First-principles data

According to PBEsol+D3, a two-dimensional (2D) nanosheet of rhombohedral As2Te3 (1-layer) has an electron band mass of 0.06 m_0.
According to r²SCAN, neutral Zr_Hf in ordered Hf0.5Zr1.5SnN (P3m1) (32-atom supercell) (remark: doubtful) has a N(E) within ~0.4 eV of EF of 0.458 states/eV per atom.
At the r²SCAN level, Si substituting for Mg in zinc-blende MgSe (F-43m) (6.25% Si) shows a theoretical largest energy gap near the Fermi level of 1.717 eV and a theoretical HOMO-LUMO gap of 1.717 eV. Experiment gives undoped MgSe (zinc blende, F-43m) a band gap of 4.05 eV (300 K).
At the HSE level, Cd_Sn (6-fold site) in intermetallic CaSn2 (R-3m) (substitution level 1/16) shows a N(E) within ~0.4 eV of EF of 0.116 states/eV per atom.
At the BEEF-vdW level, C substituting for N (next to 2 Ta, 3 Ti and 1 Zr) in ZrTi2TaN4 (P2/m) (1 in 16) (remark: doubtful: it includes the strain energy of another functional's geometry) shows a ΔE_sub of 0.77 eV.
According to r²SCAN, intermetallic ZrCuSn (P-6m2) has a N(E) within ~0.4 eV of EF of 0.419 states/eV per atom.
According to MS-B86bl, Sb_Sn (12-fold site) in manganese tin selenide (Mn3Sn2Se2) (R-3m) (substitution level 1/8) has a N(E) within ~0.4 eV of EF of 0.521 states/eV per atom, a DOS spin polarization near EF of 2.22 %, a net μ_spin per cell of 23.39 μB and a largest atomic spin magnetic moment of 2.131 μB.
At the GGA-PBEsol level, the (100) facet of barium iridium nickel arsenide (BaIrNiAs2) (I-4m2) (10.0 Å thick film) shows a N(E) within ~0.2 eV of EF of 0.625 states/eV per atom.
At the HISS level, In_Mg in magnesium nickel arsenide (Mg2Ni3As) (P63/mmc) (substitution level 1/12) shows a N(E) within ~0.4 eV of EF of 0.343 states/eV per atom.
At the SevenNet-0 (machine-learned potential) level, intermetallic TiTa2Mo6 (P-31m) shows a formation energy of -0.23 eV atom⁻¹.
At the HSE level, the BaRu2BP(100) surface (I4mm) (6.0 Å thick film) shows a theoretical E_gap of 0.00 eV.
At the GGA-PBEsol level, C_As (site 2 of 3) in In6N2PAs3 (P1) (substitution level 1/6) shows an a of 3.879 Å, a b of 7.030 Å, a unit-cell edge length c of 10.47 Å, an average distance from the dopant site to its 4 nearest neighbors of 2.225 Å and a relative variation of the volume per atom of -4.733 %.